## Rh2RuY4 [I4/mmm, tetragonal]
r²SCAN results
Y 4d partial density of states at the Fermi level per eV per Y atom: 0.49
Ru 4d partial density of states at the Fermi level per eV per Ru atom: 0.35
Rh 4d partial density of states at the Fermi level per eV per Rh atom: 0.33

## Ba3Ag9Al2 [Immm]
r²SCAN results
Ba 5d partial density of states at the Fermi level per eV per Ba atom: 0.69
Ag 4d partial density of states at the Fermi level per eV per Ag atom: 0.048
Al 3p partial density of states at the Fermi level per eV per Al atom: 0.96